formula; space group; theory; result
CsLaGeS4; P21/m, #11; r2SCAN+rVV10; "electron effective mass along the b axis 0.52 m0; me* at 13° from a 1.2 m0; me* (13° from c*) 6.3 m0"
ordered TlI0.2Br0.8; I4/mmm, #139; r2SCAN+rVV10; "ab-plane effective electron mass 0.34 m0; electron mass parallel to the c-axis 0.57 m0"